At the LAK on r2SCAN geometries level, a Zn atom (neighbours O at 1.92, 1.94, 2.02 and 2.03 Å; nearest metal Ga at 3.06 Å; 2.67 Å from the defect) at interstitial H (charge +1; as a hydroxyl; nearest metals Zn at 2.5 Å, Zn at 2.5 Å, In at 2.6 Å, Zn at 2.7 Å and Ga at 3.1 Å) in amorphous InGaZnO4 (remark: such values missed their lab check; a learned potential made the glass; includes a lasting rearrangement of the glass) shows a ⁶⁷Zn quadrupole coupling constant (C_Q) of 23.7 MHz and a η$_{Q}$ of 0.55.